Calculated properties

Formula; Space group; Functional; Computed smallest direct gap [eV]
hexagonal HCdOBr; P6_3mc, hexagonal; SCAN; 2.095